PBE run on B4 Mn4 Ni1 Tm2 [C2/m, monoclinic] finished: E_f = -0.3 eV/atom
PBE+U run on Li4Fe3CoO8 [C2/m] finished: E_f = -1.9 eV/atom
r²SCAN run on B4 N3 Sb1 [Amm2, orthorhombic] (remark: doubtful: it includes the strain energy of another functional's geometry) finished: E_f = -0.1 eV/atom
PBE run on Ba2 Bi1 O6 Ta1 [P4/mmm, tetragonal] finished: E_f = -2.4 eV/atom
MACE-MPA-0 (machine-learned potential) run on Ce1 Cs1 O2 [P4/mmm, tetragonal] (remark: doubtful: it relaxed to a cell whose proportions differ from the given one's by over 8%) finished: E_f = -2.5 eV/atom
PET-MAD-S 1.6 (machine-learned potential) run on ordered HgS₀.₅Se₀.₅ [P4̄m2, tetragonal] finished: E_f = -0.2 eV/atom
PET-MAD-S 1.6 (machine-learned potential) run on As3 Mo1 Ta1 W1 [Amm2, orthorhombic] finished: E_f = -0.2 eV/atom
PBE run on Au1 Zn3 [R3̄m, rhombohedral] finished: E_f = 0.0 eV/atom; vs measured: Au1 Zn3 (Pm-3n): formation enthalpy -93.8 kJ/mol (298 K)